DFT results

| compound | case | theory | remark | vibrational frequency in the harmonic approximation [1/cm] |
|---|---|---|---|---|
| alpha-cristobalite SiO2 (101) surface carrying 4.9 × 10¹⁴ single silanols/cm² | band of the bend of OH bonded to Si (the higher in wavenumber of 2 such; one mode per cell) at the reacting site before the step O-Ru(C5H5)* + H2O + H2O → O-Ru(OH)* + CpH + H2O (earlier: RuCp2 binds at O-H and loses Cp as CpH), lateral cell size 1.6 nm² | PBEsol | such values missed their lab check in r2SCAN+rVV10 | 1052 |